V<sub>2</sub>CH<sub>2</sub> in P-3m1, trigonal by r2SCAN → formation energy -0.45 eV/atom
Hf<sub>6</sub>NbN<sub>8</sub> in Fm-3m, cubic by PBEsol → density 11.96 g/cm³, energy above competing phases 31 meV/atom, states at Fermi level 0.27 per eV per atom
NpNbC<sub>2</sub> in R-3m, rhombohedral by r2SCAN → density 11.21 g/cm³, energy above competing phases -50 meV/atom, cohesive energy 7.04 eV/atom, states at Fermi level 0.45 per eV per atom
Rb<sub>4</sub>Ag<sub>2</sub>H<sub>3</sub>I<sub>4</sub>F<sub>5</sub>(011) surface in P1, triclinic by r²SCAN+rVV10 → surface energy 0.22 J/m2
KSiTe in Fm-3, cubic by HSE06 → calculated least direct gap 1.27 eV, calculated band gap with spin-orbit coupling 1.20 eV
Ba<sub>39</sub>TcBi<sub>16</sub>O<sub>16</sub> in I4/mmm, tetragonal by r²SCAN+rVV10 → net magnetic moment 0.00 μB/atom
ScHf<sub>4</sub>N<sub>5</sub>(10-17) surface in R-3m, rhombohedral by r2SCAN → work function 2.63 eV
NaCu<sub>5</sub>As<sub>2</sub>S<sub>8</sub> in Pm, monoclinic by HSE06 → calculated band gap 0.99 eV
W<sub>2</sub>Os(110) surface in P4<sub>2</sub>/mnm, tetragonal, slab: large by r2SCAN → adsorption energy of H2O by r2SCAN -1.19 eV, adsorption energy of NH3 by r2SCAN -1.64 eV, adsorption energy of H2O less that of NH3 by r2SCAN 0.45 eV
Cs<sub>3</sub>KLi<sub>2</sub>(PO<sub>4</sub>)<sub>2</sub> in P2<sub>1</sub>/m, monoclinic by r2SCAN → density 3.80 g/cm³, energy above competing phases 20 meV/atom, cohesive energy 4.66 eV/atom
Sr8Hf3Ge5O24 in I4/mmm, (001) surface by r2SCAN → surface energy 1.22 J/m2
GdPaO4 in I41/amd by HSE06 (remark: the magnetic order is undecided) → net magnetic moment 0.00 μB/atom